First-principles data

amorphous phase of In-Ga-Zn-O with 2:2:1 cation stoichiometry, O atom (neighbours Ga at 1.86 Å (which has 4 O), Zn at 1.95 Å (4 O), Zn at 1.97 Å (4 O)), quenched, defect-free, sample ID 5, 1 eV broadening applied, energy calibrant: measured ZnO peak by r²SCAN with a full core hole (remark: such values missed their lab check; a learned potential made the glass) -> O K-edge absorption onset at a cross section of 0.25 Mb 532.32 eV, O K-edge XAS centroid (528–548 eV) 538.45 eV, energy of the 1st of 2 peaks in the oxygen K-edge X-ray absorption spectrum 535.5 eV, energy of the 2nd of 2 peaks in the O K-edge XANES 538.9 eV
amorphous In-Ga-Zn oxide (In:Ga:Zn = 3:1:1), O atom (neighbours Zn at 1.84 Å (which has 4 O), Ga at 1.87 Å (4 O), In at 2.16 Å (6 O); 2.16 Å from the defect) at an O vacancy (charge +2; the missing O was bonded to 1 In, 1 Ga and 1 Zn; nearest metals In at 2.1 Å, Ga at 2.1 Å, Zn at 2.4 Å, In at 3.2 Å and Ga at 3.3 Å), 1 eV broadening, energy scale calibrated to ZnO's measured peak by r²SCAN with a full core hole (remark: such values missed their lab check; a learned potential made the glass) -> O K-edge absorption onset at a cross section of 0.25 Mb 531.78 eV, O K-edge XAS centroid (528–548 eV) 538.86 eV, energy of the 1st of 3 peaks in the oxygen K-edge X-ray absorption spectrum 533.3 eV, energy of the 2nd of 3 peaks in the O K-edge XANES 536.7 eV, energy of the 3rd of 3 absorption maxima at the oxygen K edge 544.0 eV